{"formula": "Al2TlIn2Sb5", "sg": "Imm2", "case": "at 1.5 GPa", "xc": "PET-OMat-S (machine-learned potential)", "volume [Å3/atom]": 33.1}
{"formula": "AsFCl2", "sg": "Cm", "xc": "HSE06+D3(BJ)", "remark": "doubtful: it relaxed to a cell whose proportions differ from the given one's by over 8%; without LO-TO splitting", "ω_max(Γ) [cm-1]": 603}